DFT results

When Ti2Mo8Ge3Si3 (space group P1) is calculated with HSE12s, the DOS near E_F (about ±0.4 eV) is 0.446 states/eV per atom.
We ran vdW-DF3-opt1 on Ta3Ru (space group Fm-3m) and found that its DOS near E_F (about ±0.4 eV) is 0.653 states/eV per atom.